Calculated properties

Ruddlesden-Popper Ba2SnO4 in I4/mmm was studied in hybrid DFT (HSE06), where its calculated lowest direct bandgap equals 4.72 eV and its calculated band gap with SOC equals 4.37 eV.

monoclinic Gd8PbO13 in P21/m was studied in hybrid DFT (HSE06), where its calculated lowest direct bandgap equals 3.67 eV.

monoclinic Bi5TlB10O24 in P21 was studied in HSE06+D3, where its calculated lowest direct bandgap equals 3.42 eV, its calculated band gap with SOC equals 3.31 eV, its ρ equals 6.32 g/cc and its decomposition energy (negative if stable) equals 36 meV/atom.

RbMgAs in P4/nmm was studied in HSE06+D3, where its calculated lowest direct bandgap equals 2.25 eV, its calculated band gap with SOC equals 2.05 eV, its ρ equals 3.85 g/cc and its decomposition energy (negative if stable) equals -128 meV/atom.

Within hybrid DFT (HSE06), AgPdF4 in C2/m is found to have a calculated lowest direct bandgap of 1.53 eV.

triclinic Zr2InCuS6 in P-1 was studied in r2SCANh, where its calculated lowest direct bandgap equals 1.54 eV, its ρ equals 4.17 g/cc and its decomposition energy (negative if stable) equals 53 meV/atom.

triclinic Re2Cr5Sc4O28 in P1 was studied in hybrid DFT (HSE06), where its calculated lowest direct bandgap equals 3.65 eV and its calculated band gap with SOC equals 3.65 eV.

Within hybrid DFT (HSE06), corundum-type Mg4Ta2O9 in P-3c1 is found to have a calculated lowest direct bandgap of 5.97 eV.

Within hybrid DFT (HSE06), Ag3AsS4 in Pmn21 is found to have a calculated lowest direct bandgap of 1.57 eV.

Within r2SCAN+rVV10, trigonal Ga6Se7 in P3m1 is found to have a calculated lowest direct bandgap of 1.20 eV.

orthorhombic CaBaSi in Pnma was studied in hybrid DFT (HSE06), where its calculated lowest direct bandgap equals 0.67 eV.

NaInTe2 in Ibam was studied in r2SCAN+rVV10, where its calculated lowest direct bandgap equals 1.15 eV.